Crystal; Space group; System; Method; Remark; Result
Si-Br scission by HF2⁻ (aq., Si(SiH3)3-Br cluster for post-halogen-etch Si); -; 3 additional explicit water molecules, 1 M etchant, associative mechanism; ωB97M-V/SMD//B3LYP-D4; "this method missed its lab check; rough, as its top isn't a saddle"; "in vacuo electronic energy contribution to the free energy of activation at 25 °C 134.6 kJ/mol; continuum solvation contribution to ΔG‡ at 25 °C -71.0 kJ/mol; zero-point correction to the Gibbs free energy barrier at 25 °C -10.3 kJ/mol; thermal enthalpy term in the activation free energy at 25 °C 5.4 kJ/mol; entropic component of the activation free energy (−TΔS, 25 °C) -9.5 kJ/mol"
monoclinic HfO2; P21/c; Au on Hf's site, net spin 1 μB at charge -2 and 0 μB at charge -3; hybrid DFT (HSE06); "it has rearranged away from the named sites; such energies were too low in their lab check"; "vertical photoluminescence energy for electron capture at charge -2 0.50 eV; vertical photoionization energy for electron emission from charge state -3 4.27 eV"
Σ55 (756)[11-2] symmetric tilt grain boundary in bcc Nb; -; -; r²SCAN + Landauer transport; "this method missed its lab check; may not be converged"; "resistance-area product 0.496 fΩ m²; mean electron reflectance 48.2 %; Landauer conductance per unit area 0.9709 ×10¹⁵ S/m²"
neutral Si–N hydrolysis of Si(OH)3-NHSiH3 (Si3N4 cluster model) in water; -; associative pathway in pure water, 3 extra explicit H2O; ωB97M-V/C-PCM//B3LYP-D4; "this method missed its lab check; in ωB97M-V/SMD it lies below a neighboring minimum, so is no barrier from that side"; ΔG of TS2 vs. separated reactants (Si–N cleavage, 25 °C) 24.7 kJ/mol
gaseous MoF(OH)⁻; -; sextet, anion of: fluoro(hydroxo)molybdenum; ωB97X-D3(BJ); a ground state's spin is unsure; "harm. freq. (mode 1/6, ascending) 90 cm^-1; harm. freq. (mode 2/6, ascending) 104 cm^-1; harm. freq. (mode 3/6, ascending) 446 cm^-1; harm. freq. (mode 4/6, ascending) 478 cm^-1; harm. freq. (mode 5/6, ascending) 573 cm^-1; harm. freq. (mode 6/6, ascending) 3880 cm^-1"
amorphous SiO2 with 4.1 OH/nm²; -; band of the umbrella of CH3 bonded to O (2 modes per cell) at the reacting site after the step O-H* + SiPh(OMe)3 → O-SiPh(OMe)2* + MeOH, 1.5 nm² per periodic cell; r²SCAN+rVV10; "such values missed their lab check in r2SCAN+rVV10; one small patch, and a learned potential made the glass; the product may have lower forms"; "harmonic band position averaged over modes with intensities as weights 1474 cm^-1; harmonic frequency of the deuterated isotopologue (D replacing H) 1108 cm^-1"
Zr at the Σ13 (320)[001] symmetric tilt grain boundary in fcc Cu; -; substituting on the most compressed Cu site, one solute atom per 0.69 nm²; DFT (r2SCAN); this method missed its lab check; E_seg vs. substitutional solute in bulk Cu (E_seg < 0: segregation favored) 0.05 eV
perovskite phase of LaAlO3; -; (001) film coherently strained by -2% in plane, I4/mcm, pseudocubic frame with a ≤ b, monodomain at 0 K and fixed strain; r²SCAN+rVV10 with PBEsol's Born charges and ε∞; not checked against measurements; "effective dielectric constant perpendicular to the film plane over a ±1 MV/cm field range 28.5; induced out-of-plane polarisation at a field of 1 MV/cm 2.43 μC cm⁻²; stored energy density at an out-of-plane field of 1 MV/cm 1.21 J/cm³"